Simulation summary

When In2CuAuSb4 (P3m1) is calculated with PET-MAD-S 1.6 (machine-learned potential), the bulk modulus K is 59 GPa.
We ran GGA-PBEsol on CrCo2Ge (P4/mmm) (-1.6% biaxial strain in the (110) plane) and found that its volume per atom is 11 Å^3/atom.